Task: estimate the r²SCAN result for AlGa2Mg5 in P6_3/mmc, #194.
Answer: resistivity times mean free path along worst axis 28.1 ×10⁻¹⁶ Ω m²

Task: estimate the r²SCAN result for TiIr4Zn2Ge in P4/mmm.
Answer: resistivity times mean free path along worst axis 37.6 ×10⁻¹⁶ Ω m²

Task: estimate the r²SCAN result for Au3Cu4Ga4 in P1, #1.
Answer: resistivity times mean free path along worst axis 18.1 ×10⁻¹⁶ Ω m²

Task: estimate the r²SCAN result for Ca3Pd5Ga6 in Pmmn.
Answer: resistivity times mean free path along worst axis 29.6 ×10⁻¹⁶ Ω m²